{"formula": "Au4Nb3V", "sg": "I4/mmm", "xc": "DFT (r2SCAN)", "computed E_gap [eV]": 0.0}
{"formula": "AgNa2O2Rb", "sg": "Pnnm", "xc": "LDA+U", "volume [Å^3/atom]": 18}